Calculations on a surface Hf atom (bonded to 6 O, and to N of the adsorbate; 1.3 Å below the adsorbate-free surface's top heavy atom; one of 3 alike) beside the adsorbed product of the step ZrCp(NMe2)3 → Zr(C5H5)(NMe2)2* + NMe2* on bare monoclinic-phase HfO2 (-111) substrate (0.76 nm⁻² coverage) with r²SCAN ΔSCF on r²SCAN+rVV10 geometries (remark: its lab check passed, but had no case like this; the product may have lower forms; less sure for a transition metal in a compound) yield a core-level Hf 4f7/2 binding-energy shift (relative to the substrate's own line) of -0.03 eV, an initial-state part of the Hf 4f7/2 shift (relative to the substrate's own line) of 0.02 eV and a final-state (screening) part of the Hf 4f7/2 shift (relative to the substrate's own line) of -0.05 eV.